VGeSi (No. 22) was studied in DFT (PBEsol), where its mean density of states in a window of roughly ±0.2 eV centred on E$_F$ equals 0.610 states/eV per atom.